DFT results

With DFT (PBEsol), we obtain for Cd2Ni3Pd3 (space group #164) (2:2 superlattice) a formation enthalpy of 0.0 eV atom⁻¹.